When the gas-phase dissociative electron attachment e⁻ + SiMe3(NHSiMe3) → SiMe3 + NHSiMe3⁻ is calculated with CCSD(T)//ωB97X-D3(BJ) (remark: not checked against measurements), the thermochemical onset at 0 K is 3.12 eV.
We ran transition-state theory on optB88-vdW//r2SCAN+rVV10 on the reaction Mo(MeCp)(CO)2(NO) → Mo(MeCp)(CO)(NO)* + CO (Mo(MeCp)(CO)2(NO) = dicarbonyl(methylcyclopentadienyl)(nitrosyl)molybdenum) on Si(100)-(2×1), with one H on each dimer atom (1.18 nm² cell, gas at 10 Pa) (remark: not checked against measurements) and found that its log10 of the desorption rate constant of the gaseous product in s⁻¹ at 250 °C is 12.9.
When the gas-phase reaction SeMe(CF3) → SeMe + CF3 is calculated with PBE0-D3(BJ), the Se-C internuclear distance to the outgoing ligand in the undissociated reactant is 1.949 Å, the total Mayer-Wiberg bond order to the leaving ligand is 0.96, the compliance-based force constant of the bond that breaks is 260 N/m, the Q_Bader(L), L = leaving ligand, reactant geometry is -0.25 e and the unrelaxed electronic dissociation energy is 291 kJ mol⁻¹.
We ran transition-state theory on rev-vdW-DF2//r2SCAN+rVV10 on the reaction RuO4 → RuO3* + O* at a full inhibitor layer of benzenethiol (bound by PhSH → C6H5* + S* + ½ H2; 1.9 per nm²), less one molecule per cell, on clean Ru(0001) surface (lateral cell area 1.57 nm², under 10 Pa of gas) (remark: not checked against measurements; a higher saddle may lie on the way; a structure isn't fully relaxed; from a constrained structure, not a true saddle; its electronic state is in doubt; with estimated vibrations) and found that its log10(net TOF / s⁻¹) at 150 °C, without competing reactions is 4.3.
We ran harmonic transition-state theory on RPBE//rev-vdW-DF2 on the decomposition of Ti(CH2)Cl3* into TiCl3* + CH2* on the Si-terminated (021) facet of TiSi2 in the C49 structure (cell axes a < c < b) (remark: the surface itself rearranges) and found that its log10 of the reverse rate constant in s⁻¹ at 300 °C, per site at unit coverages is 11.0.
When the reaction Zr(CH3)* + F* + CH4(g) → Zr(CH3)2* + HF(g) at a top Zr atom (originally bonded to 6 F) on amorphous-state ZrF4 (in-plane supercell area: 1.39 nm2) is calculated with ωB97M-V//r2SCAN+rVV10 (remark: not checked against measurements; one site of one small amorphous model), the ligand-uptake reaction energy is 2.35 eV.
We ran RPBE on rescaled PBEsol geometries on the step running along the [010] direction on the (100) facet of molybdenum (Im-3m, #229) (vicinal model: unreconstructed (701), single-height steps, terrace width = 10.9 Å) (remark: the same calculation in r2SCAN+rVV10 missed its lab check; not converged with the slab's thickness or the k-mesh) and found that its step formation energy E_step per unit cell along the step is 16 meV and its step formation energy β per unit length is 5.1 meV/Å.
When one Xe atom in low-density amorphous SiO2 (most stable site in a single supercell, center 3.6 Å from the nearest unperturbed host atom, shortest guest–host distance d(Xe–O) = 3.62 Å) is calculated with PBE0-D3(BJ) on r2SCAN+rVV10 geometries (remark: not checked against measurements; the glass is a bond-switching model), the solution energy (relative to the free gas, negative if bound) is -0.39 eV.
When wurtzite GaN with 8.33% Li and 16.7% Hf on the cation sublattice (0 GPa, Ga36Hf8Li4N48 quasirandom supercell, single configuration, one polar domain) is calculated with DFT (PBEsol) (remark: not checked against measurements), the elastic tensor component C11 is 270 GPa, the elastic tensor component C12 is 119 GPa, the elastic tensor component C13 is 101 GPa, the elastic tensor component C33 is 242 GPa and the elastic tensor component C44 is 72 GPa.
We ran rev-vdW-DF2 with spin-orbit coupling on antiparallel bilayer HfS2 with AbC AcB stacking (1 GPa pressure applied perpendicular to the layers, first letter is the lowest site, anion sites in capitals) (remark: not checked against measurements) and found that its valence band maximum at the Γ point with respect to the top-surface vacuum level is -6.384 eV, its layer-projected weight of the valence band maximum (VBM) on layer 1 from the bottom is 68 %, its layer-projected weight of the valence band maximum (VBM) on layer 2 from the bottom is 32 %, its M-point conduction-band minimum (CBM) measured from the upper-surface vacuum level is -5.348 eV, its wavefunction weight on layer 1 from the bottom at the conduction band edge E_c is 21 % and its wavefunction weight on layer 2 from the bottom at the conduction band edge E_c is 79 %.
We ran optB88-vdW//rev-vdW-DF2 on CCCC/Al3Ti(110) (Al-terminated) (remark: the same calculation in rev-vdW-DF2 missed its lab check) and found that its ΔE_f [CH4(g)/H2(g) reference] is 6.70 eV.
When the electron-impact fragmentation of Rh(CO)(PH3) gas into the anion Rh(PH3)⁻ and the cation CO⁺ is calculated with B2GP-PLYP-D3(BJ)//ωB97X-D3(BJ) (remark: not checked against measurements; a ground state's spin is unsure), the thermochemical onset at 0 K is 15.57 eV.
When an H atom (neighbours In at 1.74 Å (which has 5 O); nearest O at 2.88 and 2.96 Å) at interstitial H (charge -1; as H on metal; nearest metals In at 1.7 Å, In at 3.1 Å, In at 3.3 Å, Ga at 3.6 Å and Zn at 3.7 Å) in amorphous InGaZnO_x (In/Ga/Zn molar ratio 3/1/2) is calculated with HSE06 on r2SCAN geometries (remark: such values missed their lab check, which had only other elements; a learned potential made the glass; usually not the lowest form at this charge), the ²H C_Q is 0.057 MHz and the electric field gradient asymmetry parameter is 0.05.
When wurtzite GaN with La on 8.33% of the cation sites ((0001) film at -1% biaxial strain, one quasi-random Ga44La4N48 cell) is calculated with DFT (PBEsol) (remark: not checked against measurements), the static dielectric constant perpendicular to c at fixed strain is 11.52 and the ε_33^S (static) is 13.07.
When a single Cu adatom on Ta(110) with 0.25 ML Ga substituted into the top layer is calculated with r2SCAN+rVV10 (remark: this method missed its lab check on metal adatoms; the added element's arrangement is assumed), the adatom adsorption energy, E_ads = E(slab+atom) − E(slab) − E(atom) is -3.905 eV.
When the aqueous conversion of [TiCl2(H2O)4]²⁺ (octahedral, singlet) to [TiCl2(H2O)5]²⁺ (pentagonal bipyramidal, singlet) (balanced by liquid water) is calculated with LC-ωPBE-D3(BJ)/SMD//B3LYP-D4 with no outer waters (remark: not checked against measurements), the standard free energy change ΔG° at 25 °C is 30.2 kJ mol⁻¹.